According to VASP (HSE06 single points, Freysoldt), vacancy on a fourfold site neighboring Mg in HfO₂ for Δμ(O) = −4 eV has a first-electron trap depth of 1.68 eV and a relaxation energy (1st e⁻) of 1.27 eV.